Calculated properties

| crystal | symmetry | functional | result |
|---|---|---|---|
| ThCoAs | P-3m1 | r2SCAN meta-GGA | NN Co–As separation 2.36 Å; NN Th–Co separation 3.03 Å; NN Th–As separation 3.06 Å |
| Fe(H2PO4)3 | No. 167 | r2SCAN+U | NN H–O separation 0.97 Å; NN P–O separation 1.51 Å; NN Fe–O separation 2.02 Å |
| Au6In2Si | No. 166 | r2SCAN meta-GGA | NN Au–Si separation 2.49 Å; NN In–Si separation 2.85 Å |
| Zr2RuGe2 | No. 12 | r2SCAN meta-GGA | NN Ru–Ge separation 2.39 Å; NN Zr–Ge separation 2.77 Å |
| Na2ZnB6O11 | No. 15 | r2SCAN meta-GGA | NN B–O separation 1.34 Å; NN Zn–O separation 1.87 Å; NN Na–O separation 2.39 Å |
| C16H15N3O3S | P-1 | r2SCAN+rVV10 | NN H–N separation 1.03 Å; NN C–H separation 1.08 Å; NN C–N separation 1.29 Å; NN C–O separation 1.35 Å; d_NN(C–C) 1.38 Å; NN O–S separation 1.44 Å |
| HfRh8Sb2 | No. 71 | r2SCAN meta-GGA | NN Rh–Sb separation 2.65 Å; d_NN(Rh–Rh) 2.70 Å; NN Hf–Rh separation 2.74 Å |
| CsKSeS | No. 156 | r2SCAN+rVV10 | NN Se–S separation 2.28 Å; NN K–S separation 3.20 Å; NN Cs–S separation 3.56 Å |